Q: What does PBEsol give for a (100)-oriented surface of tetragonal MnPdNiGa in I-4m2 (3.8 Å film)?
A: The specific surface energy is 1.8 J/m^2.

Task: estimate the MS2 result for the neutral I vacancy (V(I)) (5-fold site) in I6 Pd1 Rb2 in I4/m (36-atom cell).
Answer: total magnetic moment per cell 1 μ_B and largest on-site spin moment 0.377 μ_B

Task: estimate the OFR2 result for S substituting for O in La3AlO in Pm-3m (1 in 8).
Answer: electronic density of states near the Fermi level (within about 0.4 eV) 0.713 states/eV per atom

Task: estimate the PET-OMat-S (machine-learned potential) result for an yttrium substitutional on molybdenum in D019 MoCo<sub>3</sub> (1 in 6).
Answer: energy of substitution 1.0 eV

Q: What does PBEsol give for the neutral oxygen vacancy (next to 1 Ni and 2 U) in β-UNiO<sub>4</sub> (24-atom cell)?
A: The total magnetic moment per cell is 6.002 μ_B and the largest on-site spin moment is 1.386 μ_B.

Q: What does PBEsol give for a (110)-oriented slab of CaPtZn<sub>3</sub> (about 10 Å thick ({112} on the underlying tetragonal axes), with Li for the outermost Ca)?
A: The work function Φ is 4.3 eV.

Q: What does r2SCAN give for orthorhombic ordered Hf<sub>2</sub>Sb<sub>0.25</sub>As<sub>0.75</sub> in Amm2?
A: The ΔE<sub>f</sub> is -0.7 eV atom⁻¹.

Task: estimate the HSE06 result for monoclinic ZnHgV<sub>2</sub>O<sub>7</sub> in C2 (remark: doubtful: it includes the strain energy of another functional's geometry).
Answer: mixing energy relative to Zn<sub>2</sub>V<sub>2</sub>O<sub>7</sub> and Hg<sub>2</sub>V<sub>2</sub>O<sub>7</sub> in the C2/m structure -3.475 meV/atom

Task: estimate the PBEsol result for the (110) surface of Si2CGe in Fmm2 (8.1 Å film).
Answer: CBM depth below vacuum 4.5 eV

Task: estimate the HSE12s result for a (100)-oriented surface of monoclinic calcium triphosphide (CaP<sub>3</sub>) in C2/m (7.9 Å film) (remark: doubtful: it includes the strain energy of another functional's geometry).
Answer: specific surface energy 1.1 J/m^2

Q: What does r2SCAN+SOC give for a (110)-oriented surface of monoclinic Ir<sub>3</sub>Zn<sub>7</sub> in C2/m (14.7 Å film) (remark: doubtful: it includes the strain energy of another functional's geometry)?
A: The specific surface energy is 1.6 J/m^2.

Q: What does PBEsol+DMFT give for Heusler TaRu2Al in Fm-3m?
A: The max. long-lived d moment (PM state) is 0.071 μ_B and the maximum instantaneous local moment of a d shell is 1.431 μ_B.

Q: What does r2SCAN+SOC give for a (001)-oriented surface of tetragonal LaZr<sub>8</sub> in I4/mmm (4.5 Å film)?
A: The specific surface energy is 1.2 J/m^2.

Q: What does HSE06 give for an yttrium substitutional on calcium in cubic calcium metasilicate perovskite (12.5% Y)?
A: The calculated ε(lowest unoccupied) − ε(highest occupied) is 0.000 eV.

Task: estimate the EAM (force field) result for a (100)-oriented surface of tetragonal TiCoAl in I4mm (5.6 Å film).
Answer: specific surface energy 1.5 J/m^2

Task: estimate the HSE06 result for a phosphorus substitutional on oxygen (site 2 of 3) in monoclinic strontium stannate (SrSnO<sub>3</sub>) in P2<sub>1</sub>/m (1 in 18).
Answer: lattice parameter a 6.306 angstrom, b-axis lattice constant 4.279 angstrom, unit-cell parameter c 6.763 angstrom, average distance from the dopant site to its 3 nearest neighbors 2.537 angstrom and change in average atomic volume 2.843 %

Task: estimate the PBEsol result for a tungsten substitutional on uranium in tetragonal YUO<sub>4</sub> in I4<sub>1</sub>/amd (1 in 4).
Answer: lattice parameter a 5.253 angstrom, unit-cell parameter c 10.41 angstrom, average distance from the dopant site to its 8 nearest neighbors 2.143 angstrom and change in average atomic volume -3.086 %

Q: What does PBEsol+DMFT give for a (10-10)-oriented surface of hexagonal V<sub>2</sub>FePt<sub>6</sub> in P-62m (6.4 Å film) (remark: not the ground state)?
A: The max. long-lived d moment (PM state) is 2.830 μ_B and the maximum instantaneous local moment of a d shell is 2.970 μ_B.

Task: estimate the rev-vdW-DF2 result for a neutral N vacancy (site 2 of 4) in NbW2AlN4 in Pm (32-atom cell).
Answer: electronic density of states near the Fermi level (within about 0.4 eV) 0.364 states/eV per atom

Q: What does LDA give for B20 PdAl (remark: doubtful)?
A: The electronic density of states near the Fermi level (within about 0.2 eV) is 0.250 states/eV per atom.

Q: What does PBEsol give for monoclinic Fe<sub>8</sub>NiGa<sub>3</sub> in C2 (far pair)?
A: The electronic density of states near the Fermi level (within about 0.4 eV) is 0.797 states/eV per atom, the spin polarisation of the electronic states near the Fermi level is -18.69 %, the total magnetic moment per cell is 35.37 μ_B and the largest on-site spin moment is 2.275 μ_B.

Task: estimate the LDA result for neutral lithium at an interstitial site in trigonal PtPbAsO<sub>6</sub> in P312 (27-atom cell, from the pure elements) (remark: doubtful: it includes the strain energy of another functional's geometry).
Answer: defect formation enthalpy ΔH<sub>f</sub> -3.3 eV

Q: What does r2SCAN+D3(BJ) give for monoclinic ordered Al<sub>3</sub>Te<sub>2.5</sub>Se<sub>1.5</sub> in Pm (remark: doubtful: it includes the strain energy of another functional's geometry)?
A: The ΔE<sub>f</sub> is -0.5 eV atom⁻¹.

Q: What does DD-RSH-CAM give for an antimony substitutional on silicon (site 2 of 2) in pseudowollastonite-type strontium metasilicate (1 in 6)?
A: The calculated ε(lowest unoccupied) − ε(highest occupied) is 4.659 eV, the total magnetic moment per cell is 1 μ_B and the largest on-site spin moment is 0.329 μ_B.